| crystal | symmetry | system | theory | remark | result |
|---|---|---|---|---|---|
| 4H-silicon carbide | No. 186 | vanadium-for-C substitution, 4H, C k site, +3 charge state, off-center V, resembling a vacancy–interstitial pair, free-carrier scattering neglected, defect concentration 1×10²⁰ cm⁻³ | r2SCAN + T-matrix and Boltzmann transport | this method missed its lab check on dopants that give free carriers; the defect's scattering is probably a little low | lattice thermal conductivity at 300 K (perpendicular to c) 151 W/(m K); lattice thermal conductivity at 300 K (along c) 142 W/(m K) |
| zinc-blende InAs | F-43m | Ti on In's site, charge +1, no free-carrier scattering, 1e20 defects/cm³ | HSE06 (partly with r2SCAN force constants) + T-matrix and Boltzmann transport | the same calculation in r2SCAN missed its lab check on dopants that give free carriers; the defect's scattering is probably a little low | lattice thermal conductivity at 300 K (free paths limited by boundaries to 20 nm) 2.90 W/(m K); lattice thermal conductivity at 300 K (free paths limited by boundaries to 100 nm) 5.94 W/(m K); lattice thermal conductivity at 300 K (free paths limited by boundaries to 1000 nm) 11.3 W/(m K) |
| β-silicon nitride | - | O in an interstitial position, charge state -2, free-carrier scattering neglected, directionally averaged | HSE06 (partly with r2SCAN force constants) + T-matrix and Boltzmann transport | the same calculation in r2SCAN missed its lab check on dopants that give free carriers; the defect's scattering is probably a little low; this method makes the pure crystal's conductivity far too high | lattice thermal conductivity at 300 K (1e17 defects/cm³) 204 W/(m K); lattice thermal conductivity at 300 K (1e18 defects/cm³) 201 W/(m K); lattice thermal conductivity at 300 K (1e19 defects/cm³) 180 W/(m K); lattice thermal conductivity at 300 K (1e20 defects/cm³) 112 W/(m K); lattice thermal conductivity at 300 K (1e21 defects/cm³) 49.1 W/(m K) |
| 2H-aluminum nitride | - | La-for-Al substitution, neutral defects, 1 × 10²⁰ cm⁻³, directionally averaged | PBEsol (partly with r2SCAN force constants) + T-matrix and Boltzmann transport | the same calculation in r2SCAN missed its lab check; from a small supercell, whose images affect the defect strongly | lattice thermal conductivity at 300 K (with only the defect's mass change) 122 W/(m K); lattice thermal conductivity at 300 K (with only the defect's force-constant change) 128 W/(m K) |
| zinc-blende gallium arsenide | No. 216 | Sn-for-Ga substitution, charge state +1, free-carrier scattering neglected, defect concentration 1 × 10²⁰ cm⁻³ | PBEsol (partly with r2SCAN force constants) + T-matrix and Boltzmann transport | the same calculation in r2SCAN missed its lab check on dopants that give free carriers; the defect's scattering is probably a little low | lattice thermal conductivity at 300 K (with only the defect's force-constant change) 34.5 W/(m K) |
| BN | F-43m | H on N's site, charge +2, no free-carrier scattering | r2SCAN + T-matrix and Boltzmann transport | this method missed its lab check on dopants that give free carriers; the defect's scattering is probably a little low | lattice thermal conductivity at 300 K (1e17 defects/cm³) 812 W/(m K); lattice thermal conductivity at 300 K (1e18 defects/cm³) 794 W/(m K); lattice thermal conductivity at 300 K (1e19 defects/cm³) 665 W/(m K); lattice thermal conductivity at 300 K (1e20 defects/cm³) 350 W/(m K); lattice thermal conductivity at 300 K (1e21 defects/cm³) 125 W/(m K) |
| indium gallium zinc oxide | No. 160 | Er-for-In substitution, charge-neutral defect, ordered configuration, averaged over crystal directions | r2SCAN + T-matrix and Boltzmann transport | this method missed its lab check; the real, disordered material conducts heat much less well | lattice thermal conductivity at 300 K (1e17 defects/cm³) 24.8 W/(m K); lattice thermal conductivity at 300 K (1e18 defects/cm³) 24.7 W/(m K); lattice thermal conductivity at 300 K (1e19 defects/cm³) 24.3 W/(m K); lattice thermal conductivity at 300 K (1e20 defects/cm³) 22.1 W/(m K); lattice thermal conductivity at 300 K (1e21 defects/cm³) 16.0 W/(m K) |
| wurtzite gallium nitride | - | Si in an interstitial position, +4 charge state, 1 × 10²⁰ defects per cm³, excluding scattering by free carriers, isotropic average | r2SCAN + T-matrix and Boltzmann transport | this method missed its lab check on dopants that give free carriers; the defect's scattering is probably a little low | lattice thermal conductivity at 300 K (free paths limited by boundaries to 20 nm) 12.1 W/(m K); lattice thermal conductivity at 300 K (free paths limited by boundaries to 100 nm) 21.5 W/(m K); lattice thermal conductivity at 300 K (free paths limited by boundaries to 1000 nm) 38.0 W/(m K) |